Calculations on LaY<sub>2</sub>Mg<sub>3</sub>Rh<sub>2</sub>Pt (Amm2) with r²SCAN yield an interband contribution to ε<sub>2</sub> at 0.5 eV of 77, an interband contribution to ε<sub>2</sub> at 0.75 eV of 52, an interband contribution to ε<sub>2</sub> at 1 eV of 41, an interband contribution to ε<sub>2</sub> at 1.25 eV of 36, an interband contribution to ε<sub>2</sub> at 1.5 eV of 24 and an interband contribution to ε<sub>2</sub> at 2 eV of 19.